Simulation summary

CsNaBi2Ti4O12 (Amm2)
functional: GGA-PBEsol
volume: 13.6 Å³/atom